r²SCAN+rVV10 predicts that Sr$_3$Pd$_3$Sn (Cmcm, #63) has a bulk modulus of 54 GPa.
DFT-r2SCAN predicts that HfCoP (Pnma, #62) has a bulk modulus of 220 GPa.
DFT-r2SCAN predicts that YRhZn$_2$ (Cmcm, #63) has a bulk modulus of 96 GPa.
DFT-PBEsol predicts that Pa2Ir6B (Fm-3m) has a bulk modulus of 280 GPa.
DFT-r2SCAN gives Ce$_2$Y$_2$O$_7$ (Fd-3m, #227) a bulk modulus of 146 GPa.
r²SCAN+rVV10 predicts that LiHfNi4 (F-43m) has a bulk modulus of 173 GPa.
DFT-r2SCAN gives NaSr2Ta3O9 (P-3m1) a bulk modulus of 205 GPa.
r²SCAN+rVV10 gives InSb$_2$S$_4$I (C2/m, #12) a bulk modulus of 33 GPa.
DFT-r2SCAN predicts that Mg4CdSe5 (P3m1) has a bulk modulus of 50 GPa.
DFT-r2SCAN gives Ba$_8$Nb$_7$WO$_{28}$ (P1, #1) a bulk modulus of 46 GPa.
DFT-r2SCAN predicts that Sc$_3$PtSi$_3$ (Pnma, #62) has a bulk modulus of 128 GPa.
DFT-r2SCAN predicts that Y4BiS2 (Cmcm) has a bulk modulus of 78 GPa.